- gas-phase dissociative electron attachment e⁻ + GaMe2(dmae) → GaMe2 + dmae⁻, dmae: 2-dimethylaminoethoxo: PBE0-D3(BJ)//ωB97X-D3(BJ) (remark: not checked against measurements) minimum energy thermochemically required for the reaction at 0 K 2.87 eV
- dissociative attachment reaction e⁻ + [GaBr3]2(g) → GaBr3⁻(g) + GaBr3(g): PBE0-D3(BJ)//ωB97X-D3(BJ) (remark: not checked against measurements) minimum energy thermochemically required for the reaction at 0 K -1.10 eV
- dissociative electron ionisation of an isolated SeO2Br molecule into SeOBr⁺, atomic oxygen and 2 outgoing electrons: CCSD(T)//ωB97X-D3(BJ) (remark: not checked against measurements) minimum energy thermochemically required for the reaction at 0 K 11.74 eV
- the gas-phase dissociative ionization e⁻ + Ni(EtCp)(OH) → Ni(OH) + EtCp⁺ + 2 e⁻: B2GP-PLYP-D3(BJ)//ωB97X-D3(BJ) (remark: not checked against measurements; spin-contaminated; an electronic state is unsure; a ground state's spin is unsure) minimum energy thermochemically required for the reaction at 0 K 11.60 eV
- gas-phase dissociative electron attachment e⁻ + IrMeCl3 → IrMeCl2⁻ + Cl: CCSD(T)//ωB97X-D3(BJ) (remark: not checked against measurements) minimum energy thermochemically required for the reaction at 0 K -0.50 eV
- the gas-phase dissociative electron attachment e⁻ + SiMe2Cl2 → SiMeCl2 + CH3⁻: CCSD(T)//ωB97X-D3(BJ) (remark: not checked against measurements) minimum energy thermochemically required for the reaction at 0 K 3.94 eV
- gas-phase dissociative ionization e⁻ + Si(NH2)(NMe2) → Si(NMe2)⁺ + NH2 + 2 e⁻: CCSD(T)//ωB97X-D3(BJ) (remark: not checked against measurements) minimum energy thermochemically required for the reaction at 0 K 10.59 eV
- process e⁻ + SnCl3(NCO) → SnCl3⁻ + NCO (DEA, gas phase): B2GP-PLYP-D3(BJ)//ωB97X-D3(BJ) (remark: not checked against measurements) minimum energy thermochemically required for the reaction at 0 K -0.54 eV